formula, case, functional, remark, d_min(O_ads-Ti_surf) [Å]
"adsorbed RuO4 on the O-terminated TiN(111) surface, where O fully occupies the next N layer and every third O carries one H", "intact molecule, surface coverage 1.08 nm^-2", rev-vdW-DF2, "partly dissociated, with a bond stretched by over 18%; an idealized termination; a bond of the surface opens", 1.78